Interstitial Pd in α-GeTe (R3m) was studied in HSE06 hybrid DFT, where its d_NN(Pd–Ge) at q = 0 equals 2.54 Å.